First-principles data

At the r2SCAN meta-GGA level, Cu3Te4 [C2/m, #12] shows a Fermi-level density of states of 0.52 per eV per atom.

At the r2SCAN+rVV10 level, LaMg2Bi2 [P-3m1, #164] shows a Fermi-level density of states of 0.50 per eV per atom.